First-principles data

[rev-vdW-DF2] Al(CH₃CH(CH₂)CH₃)F₂/Al-terminated D0₂₃-ZrAl₃(110) (remark: this method missed its lab check on binding energies): harmonic free energy of adsorption at 10 Pa (200 °C) = -0.77 eV, harmonic free energy of adsorption at 10 Pa (300 °C) = -0.49 eV, harmonic free energy of adsorption at 10 Pa (400 °C) = -0.21 eV
[r2SCAN+rVV10] perovskite BaZrO₃ with 2 Nb substituting for Zr and 1 Ba vacancy per 8 formula units, lowest-energy arrangement identified, zero stress, space group R3̄m (remark: not checked against measurements): effective coordination number of Zr = 5.9, largest displacement of Zr from its ideal site = 0.05 Å, mean bond length of Nb = 2.003 Å, shortest bond of Nb = 1.992 Å, effective coordination number of Nb = 6, largest displacement of Nb from its ideal site = 0.01 Å
[harmonic transition-state theory on optB88-vdW//rev-vdW-DF2] reaction Ti(CH3CH(CH3)O)(NH3)* → Ti(CH3CH(CH3)OH)(NH2)* on N/Ti-terminated TiN(100) (remark: the same calculation in rev-vdW-DF2 missed its lab check on barriers): log10 of the backward rate constant in s⁻¹ (300 °C) = 10.1
[HSE06-D3(BJ)//r2SCAN+rVV10] Si(111) surface with each topmost Si atom capped by a single OH, etch step (*Si)3Si(OH) + HF(g) + H2O(g) → (*Si)2SiF(OH) + *SiH + H2O(g) (HF breaking the Si-Si back bond, with H2O as the proton's relay), 1.15 nm² surface cell (remark: its k-points omit Γ, so the gap may be too wide): calculated gap of the thin slab with its surface states (before the step) = 1.74 eV, highest occupied level of the slab (before the step, relative to vacuum) = -4.92 eV, lowest unoccupied level of the slab (before the step, relative to vacuum) = -3.18 eV, calculated gap of the thin slab with its surface states (after the step, with any gaseous product gone) = 1.74 eV, highest occupied level of the slab (after the step, with any gaseous product gone, relative to vacuum) = -5.24 eV, lowest unoccupied level of the slab (after the step, with any gaseous product gone, relative to vacuum) = -3.50 eV
[HISS] near-interfacial Si DB (back bonds to 2 O and 1 Si) in the SiO₂/Si₀.₇₅Ge₀.₂₅(110) structure with Si₀.₇₅Ge₀.₂₅ constrained in-plane to the Si lattice, 1.4 Å into the amorphous SiO2 from interface 1, total charge 0, reaction: Si-H + HCl → Si-Cl + H2 (remark: one path at one site in one model; the products have a lower arrangement; not checked against measurements): reverse barrier = 1.74 eV, reaction energy (final less initial state) = -0.28 eV
[HSE06 hybrid DFT] alpha-Al₂O₃, Co substituting for Al (CoAl), charge +1, spin 1/2, about C3 symmetry, nucleus: O with 4 Al at 1.83 to 1.98 Å, 3.79 Å from the atom with the most spin, mean of 3 alike: isotropic ¹⁷O hyperfine coupling a = -0.73 MHz, axial ¹⁷O hyperfine coupling b (A∥ = a + 2b) = -0.42 MHz, quadrupole coupling eQVzz/h of ¹⁷O = 2.33 MHz, field-gradient asymmetry η = 0.50, net spin on the atom (in its Voronoi cell) = 0.001 electrons, net p spin on the atom (in its PAW sphere) = 0.001 electrons
[r2SCAN+rVV10] magnesocene adsorbed on clean Pd(111), coverage 0.95 per nm², reacted: split into MgC5H5 (on Pd) and C5H5 (on Pd), 5 Mg-C bonds opened: nonlocal dispersion term of the adsorption energy = -0.92 eV
[optB88-vdW//rev-vdW-DF2] reaction CoCp2(g) + 4 SiH3Cl(g) → CoSi2(s) + 2 SiCl2(g) + 5 C2H2(g) + 6 H2(g) (remark: this method missed its lab check, putting depositions too far uphill): electronic reaction energy = 10.98 eV, reaction free energy with each gas at 1 bar (200 °C) = 4.93 eV, reaction free energy with each gas at 1 bar (300 °C) = 3.82 eV, reaction free energy with each gas at 1 bar (400 °C) = 2.69 eV
[harmonic transition-state theory on RPBE//rev-vdW-DF2] the reaction HI* → H* + I* on Mo(110) precovered with 1.7 PhEt per nm², 1.75 nm² cell, PhEt: ethylbenzene (remark: the search may have missed a lower arrangement of the layer; any barrier to entering the layer is left out; the saddle is mainly another motion than the bond's breaking): log10 of the reaction probability per collision from the gas (300 °C, if the layer doesn't block it) = -2.6
[PBEsol ΔSCF on r2SCAN+rVV10 geometries] amorphous SiO2 with 4.1 F per nm², N atom (bonded to C and N) of intact adsorbed 1,2,4-triazole, coverage 0.69 per nm² (remark: not checked against measurements; one small patch, and a learned potential made the glass; the surface is metastable, as it has a lower form): core-level N 1s binding-energy shift (relative to N bonded to C and N in gaseous triazole) = 0.86 eV
[ωB97X-D3(BJ)] oxidative addition [Ir(Me-amd)(CO)] + CH₄ → [IrH(Me-amd)(CH₃)(CO)] in the gas phase, Me-amd: N,N'-dimethylacetamidinate: Hirshfeld charge on the Ir in the first reactant = 0.06 e, C-H distance (reacting bond in the second reactant) = 1.10 Å, C-H Mayer bond order (reacting bond in the second reactant) = 1.00, Hirshfeld charge on the C in the second reactant = -0.17 e
[r2SCAN ΔSCF on HSE06 geometries] Al₂O₃ on arsenic-terminated (001) In₀.₅Ga₀.₅As, As atom (bonded to 1 O at 1.79 Å, 1 Ga at 2.56 Å and 1 In at 2.70 Å; bonded to the added O; 0.9 Å into the In0.5Ga0.5As from the interface) at an As dangling bond (backed by one As, one Ga and one In) with O in place of the As (charge 0; 1.5 Å into the In0.5Ga0.5As from the interface) in a stack (remark: atoms' shifts narrowly missed their lab check; one small model of the interface; the alloy is an ordered stand-in): core-level As 3d binding-energy shift (relative to the same atom without the defect) = 0.29 eV
[HSE06 on r2SCAN geometries] amorphous In-Ga-Zn-O (In:Ga:Zn = 1:3:6), O atom (neighbours Zn at 2.06 Å (which has 4 O), Zn at 2.08 Å (5 O), In at 2.11 Å (5 O), In at 2.14 Å (4 O); 2.78 Å from the defect) at an O vacancy holding one H (charge 0; as H on metal; the missing O was bonded to 3 In and 1 Zn; nearest metals Zn at 2.3 Å, In at 2.3 Å, In at 2.3 Å, In at 2.6 Å and In at 3.0 Å) (remark: not checked against measurements; a learned potential made the glass; it may ionize in a larger cell; this form is never the stable one in HSE06): isotropic ¹⁷O hyperfine coupling = -71.7 MHz, principal ¹⁷O hyperfine value (smallest in size) = -61.5 MHz, principal ¹⁷O hyperfine value (middle in size) = -62.1 MHz, principal ¹⁷O hyperfine value (largest in size) = -91.4 MHz
[HSE06 on r2SCAN+rVV10 geometries] wurtzite GaN with Ca on 16.7% of the cation sites and Zr on 16.7% of the cation sites, (0001) film at +2% biaxial strain, one quasi-random Ga32Ca8Zr8N48 cell, uniform polarization reversal through the layered hexagonal structure (remark: not checked against measurements): switching barrier = 255.0 meV per formula unit
[rev-vdW-DF2] reaction CpH* → cyclo[CCH2CHCHCH]* + H* on Hf/N-terminated HfN(100) (remark: not checked against measurements): reaction energy (each species adsorbed separately) = 0.70 eV
[HSE06 on r2SCAN+rVV10 geometries] tetragonal (P42/nmc) ZrO2 with Sc on 12.5% of the cation sites and compensating vacancies on 3.12% of the O sites, clamped to the polar phase's (111) plane at +2% biaxial strain, in its own lowest orientation, one quasi-random Zr28Sc4O62 cell (remark: not checked against measurements; the tetragonal cell is distorted, and is tetragonal only on average): calculated band gap (counting any defect levels) = 5.6 eV
[r2SCAN + a Boltzmann size-effect model] LiRh₃ in Imm2, J ∥ [101̄] on (111), single crystal, Fuchs-Sondheimer-type diffuse surfaces with p = 0 (remark: not checked against measurements; its bulk resistivity comes from a calculation that missed its lab check): thin-film resistivity at 295 K (5 nm thick) = 17.6 μΩ cm, thin-film resistivity at 295 K (10 nm thick) = 14.4 μΩ cm, thin-film resistivity at 295 K (20 nm thick) = 12.7 μΩ cm
[RPBE] rock salt ZrN, Hf substituting for Zr (HfZr) (remark: not checked against measurements): isotropic principal value of the elastic dipole (positive if it expands the crystal) = -0.9 eV
[DD-PBE0] hydrogen interstitial (H_i) in amorphous In-Mg oxide with In:Mg = 5:1 (remark: a learned potential made the glass; leaves out levels buried in the valence band): standard deviation over sites of the filled Kohn-Sham level of H (charge -1) = 0.21 eV
[DFT-LDA] Hf₀.₅Zr₀.₅O₂ (polar orthorhombic Pca2₁) doped with Mg on 6.25% of the cation sublattice and charge-balanced by vacancies on 3.12% of O sites, (111) thin film under -2% epitaxial strain, equal biaxial, one Hf₁₅Zr₁₅Mg₂O₆₂ SQS supercell, single-domain, Cartesian 1 along the longest lattice vector of the polar cell, 3 along +P with fluorite as the zero of polarization (remark: not checked against measurements): elastic constant C11 = 397 GPa, elastic constant C22 = 409 GPa, elastic constant C33 = 405 GPa, elastic constant C23 = 150 GPa, elastic constant C13 = 142 GPa, elastic constant C12 = 176 GPa
[LAK on r2SCAN geometries] amorphous In-Ga-Zn oxide (In:Ga:Zn = 3:1:1), H atom (of a hydroxyl; nearest O at 0.968 and 2.17 Å; its O has Zn at 2.10 Å (which has 5 O), In at 2.21 Å (4 O), In at 2.30 Å (6 O)) at interstitial H (charge -1; as a hydroxyl; nearest metals Zn at 2.4 Å, Zn at 2.7 Å, In at 2.7 Å, In at 2.9 Å and In at 2.9 Å) (remark: such values missed their lab check, which had only other elements; a learned potential made the glass; metals trap two of the electrons, and in HSE06 such forms are almost never as stable as charge +1; includes a lasting rearrangement of the glass): quadrupole coupling C_Q of ²H = 0.291 MHz, field-gradient asymmetry η = 0.01
[HISS + transition-state theory with a kT/h prefactor] regular N atom near the interface of nitrided SiO2 on the polar faces of 4H-SiC, 1.0 Å into the 4H-SiC from interface 2, the C face, (000-1), of 4H-SiC against nitrided SiO2, total charge +1, reaction: H in a bond of the channel → H on the interface's N (remark: one path at one site in one model; not checked against measurements): log10 of the zero-point-corrected reverse rate per second (at 125 °C) = 3.0, log10 of the zero-point-corrected reverse rate per second (at 400 °C) = 7.3
[G0W0@ωB97X-D3(BJ)//ωB97X-D3(BJ)] gaseous TiOI, name: iodooxotitanium (remark: not checked against measurements): binding energy of occupied level 1 (counted from the highest, with levels of like energy grouped) = 8.6 eV, binding energy of occupied level 2 (counted from the highest, with levels of like energy grouped) = 9.7 eV, binding energy of occupied level 3 (counted from the highest, with levels of like energy grouped) = 9.7 eV, binding energy of occupied level 4 (counted from the highest, with levels of like energy grouped) = 9.7 eV, binding energy of occupied level 5 (counted from the highest, with levels of like energy grouped) = 10.4 eV, binding energy of occupied level 6 (counted from the highest, with levels of like energy grouped) = 10.4 eV
[HSE06 hybrid DFT] AlN, O–Zr defect pair (ON–ZrAl), net charge +1, electron spin 1/2, roughly Cs local symmetry: net spin on all the Al atoms = 0.13 electrons, net spin on all the N atoms = 0.16 electrons, net spin on all the O atoms = 0.07 electrons, net spin on all the Zr atoms = 0.65 electrons
[r2SCAN on HSE06 geometries] ferroelectric orthorhombic HfO₂, Sc–Si defect pair (ScHf–SiHf), charge -2, spin 1/2, about C1 symmetry, nucleus: O with 1 Si at 1.70 Å and 2 Hf at 2.09 to 2.24 Å, 1.7 Å from the atom with the most spin (remark: the electron may be partly the host's own; the sign means little, as η is near 1): quadrupole coupling eQVzz/h of ¹⁷O = -3.49 MHz
[r2SCAN+rVV10//rev-vdW-DF2] an adlayer of CH3O on Al/Ru-terminated RuAl(110), 1.01 nm² cell (remark: not checked against measurements; the slab's lower magnetic state isn't used): mean formation energy per adsorbate (1.0 per nm², against CH4(g), H2O(g) and H2(g)) = 0.21 eV, mean formation energy per adsorbate (3.0 per nm², against CH4(g), H2O(g) and H2(g)) = 0.23 eV, mean formation energy per adsorbate (3.9 per nm², against CH4(g), H2O(g) and H2(g)) = 0.21 eV, mean formation energy per adsorbate (5.9 per nm², against CH4(g), H2O(g) and H2(g)) = 0.21 eV, mean formation energy per adsorbate (7.9 per nm², against CH4(g), H2O(g) and H2(g)) = 0.28 eV, mean formation energy per adsorbate (8.9 per nm², against CH4(g), H2O(g) and H2(g)) = 0.42 eV
[rev-vdW-DF2] IrCl3 adsorbed on Ir(111) precovered with 7.8 CO per nm², 1.03 nm² cell (remark: the layer rearranges into a higher form than its reference, and a lower one may exist): net Bader charge on the adsorbate = -0.43 e, work function change on adsorption = 0.16 eV, highest harmonic wavenumber of the adsorbate = 353 cm-1
[DD-RSH-CAM] ordered AlSb₀.₅As₀.₅ in P4̄m2, Zr substituting for Al (ZrAl), ordered alloy (remark: this method missed its lab check on levels): zero phonon line (hole capture at charge 0) = 0.97 eV, relaxation energy (hole capture at charge 0) = 0.15 eV, mean phonon energy (hole capture at charge 0) = 28 meV, lower bound on the Huang Rhys factor (hole capture at charge 0) = 5.3, classical barrier to nonradiative capture (hole capture at charge 0) = 1.15 eV, emission peak if radiative (hole capture at charge 0) = 0.82 eV
[LAK on r2SCAN+rVV10 geometries] 2H-WS2 (P63/mmc) with Tc on 4.17% of the W sites (7.7×10²⁰ cm⁻³), bulk layered crystal, periodic array of neutral dopants, at the undoped r2SCAN+rVV10 lattice, site symmetry mm2, no spin-orbit coupling (remark: not checked against measurements; another form is close in energy, and other methods may prefer it): mean energy of the second-lowest minority-spin Tc d level in the conduction band (above the valence band edge) = 2.13 eV, bottom of the second-lowest minority-spin Tc d level in the conduction band (above the valence band edge) = 1.97 eV, top of the second-lowest minority-spin Tc d level in the conduction band (above the valence band edge) = 2.31 eV, filling of the second-lowest minority-spin Tc d level in the conduction band = 0.0 %, share on Tc of the second-lowest minority-spin Tc d level in the conduction band = 36 %
[r2SCAN + T-matrix and Boltzmann transport] InAs, Gd substituting for In (GdIn), neutral, defect concentration 1 × 10²⁰ cm⁻³ (remark: this method missed its lab check; the host's gap nearly or wholly closes in this functional): lattice thermal conductivity at 200 K = 17.5 W/(m K), lattice thermal conductivity at 400 K = 9.72 W/(m K), lattice thermal conductivity at 600 K = 6.69 W/(m K)
[ωB97M-V//r2SCAN+rVV10] LaF₃(0001) slab, ligand transfer F* + MoO2Cl2 → Cl* + MoO2FCl, which hands Cl to a top La atom (originally bonded to 9 F), 1.33 nm² surface cell (remark: not checked against measurements): adsorption energy before reaction (negative if bound) = -1.42 eV
[r2SCAN meta-GGA] added Ni atom in a-SrTiO₃, charge: 0, configurational average over supercells (remark: a learned potential made the glass): Bader charge of Ni (at the start of migration) = 0.20 e, net spin moment (at the start of migration) = 0.0 μB, distance from Ni to its nearest atom (at the start of migration) = 1.80 Å, strain energy of the glass (at the start of migration) = 0.60 eV